Computed values

Task: estimate the GGA-PBEsol result for a neutral interstitial H atom in ordered Ge0.875Si0.125 (space group Amm2) (32-site supercell) (remark: doubtful).
Answer: net spin magnetic moment per cell 0.105 μ_B and largest local spin magnetic moment μ_spin 0.011 μ_B

Task: estimate the GGA-PBEsol result for a substitutional N impurity at the O site (site 2 of 4) in ordered Hf0.25Zr0.75O2 (space group P-4m2) (dopant: N, 12.5%).
Answer: net spin magnetic moment per cell 1 μ_B and largest local spin magnetic moment μ_spin 0.510 μ_B

Q: What does vdW-DF give for a substitutional O impurity at the N site (site 1 of 2) in BN (space group P-6m2) (1/18 substitution)?
A: The net spin magnetic moment per cell is 1 μ_B and the largest local spin magnetic moment μ_spin is 0.134 μ_B.

Q: What does GGA-PBEsol give for a substitutional Ga impurity at the Si site in Ni2SiO4 spinel (dopant: Ga, 12.5%)?
A: The net spin magnetic moment per cell is 31 μ_B and the largest local spin magnetic moment μ_spin is 1.545 μ_B.